Simulation summary

At the r2SCAN level, amorphous In2O3-HfO2-SnO2 (37.9 mol% In2O3 and 22.1 mol% SnO2, balance HfO2) (remark: a learned potential made the glass) shows a static relative permittivity of 16.1.
At the r2SCAN level, amorphous Hf71Al22Mg7 oxide (remark: a learned potential made the glass) shows a static relative permittivity of 16.2.
At the r2SCAN level, amorphous Si0.92H0.08 (density 2.230 g/cm³) (remark: a learned potential made the glass) shows a static relative permittivity of 15.1.
According to r2SCAN, amorphous In0.66Sn0.34O1.67 (remark: a learned potential made the glass) has a static relative permittivity of 15.6.
At the r2SCAN level, amorphous SnO2-SiO2-In2O3-MgO (31.2 mol% SiO2, 8.3 mol% MgO and 4.2 mol% In2O3, balance SnO2) (remark: a learned potential made the glass) shows a static relative permittivity of 11.1.
According to r2SCAN, amorphous As39S61 (remark: a learned potential made the glass) has a static relative permittivity of 8.20.
At the r2SCAN level, amorphous Ta2O5-La2O3-HfO2 (30.5 mol% HfO2 and 21.2 mol% La2O3, balance Ta2O5) (remark: a learned potential made the glass) shows a static relative permittivity of 19.1.
At the r2SCAN level, amorphous Se69Ge31 (remark: a learned potential made the glass) shows a static relative permittivity of 8.20.
At the r2SCAN level, amorphous Nb72Ta21Ti7 oxide (remark: a learned potential made the glass) shows a static relative permittivity of 25.4.
According to r2SCAN, amorphous Hf0.68Zr0.17Al0.1Si0.05OxNy (N/(N+O) = 0.2) (remark: a learned potential made the glass) has a static relative permittivity of 19.9.
According to r2SCAN, amorphous Al75Hf25 oxide (remark: a learned potential made the glass) has a static relative permittivity of 10.6.
At the r2SCAN level, amorphous Ta73La27 oxide (remark: a learned potential made the glass) shows a static relative permittivity of 17.3.
At the r2SCAN level, amorphous BaO-Al2O3-HfO2 (35.2 mol% HfO2 and 21.2 mol% Al2O3, balance BaO) (remark: a learned potential made the glass) shows a static relative permittivity of 12.0.
According to r2SCAN, amorphous SiO2-Li2O-Al2O3 (19.5 mol% Li2O and 10.4 mol% Al2O3, balance SiO2) (remark: a learned potential made the glass) has a static relative permittivity of 5.28.
At the r2SCAN level, amorphous B2O3-SiO2-MgO (33.8 mol% SiO2 and 19.1 mol% MgO, balance B2O3) (remark: a learned potential made the glass) shows a static relative permittivity of 4.11.
At the r2SCAN level, amorphous Ta2O5-BaO-Nb2O5 (44.7 mol% Ta2O5 and 6.8 mol% Nb2O5, balance BaO) (remark: a learned potential made the glass) shows a static relative permittivity of 15.2.
At the r2SCAN level, amorphous Te38Se28S18Ge16 (remark: a learned potential made the glass) shows a static relative permittivity of 15.4.